First-principles data

Q: What does PBEsol+D3(BJ) give for SnCu2S3 (Imm2, No. 44) (-1% biaxial strain in the (001) plane)?
A: The density of states within about 0.2 eV of the Fermi level is 0.060 states/eV per atom.